Crystal	Case	Method	Remark	log10 of the attempt frequency for reaction from the adsorbed state in s⁻¹ at 400 °C	log k (base 10, k in s⁻¹) for the surface reaction from the adsorbed state at 400 °C
clean copper (111) surface	reaction [C4H9S]* + Si2Cl6 → Cl* + [C4H9S]Si(SiCl3)Cl2 at a full inhibitor layer of butanethiol (bound by BuSH → C4H9S* + ½ H2; 6.1 per nm²), cell footprint 1.48 nm², gas pressure set to 10 Pa	transition-state theory on r2SCAN+rVV10	not checked against measurements; a surface atom is drawn up, over an unknown barrier; an inhibitor lifts off the surface, over an unknown barrier; from a constrained structure, not a true saddle; with estimated vibrations	13.0	-11.8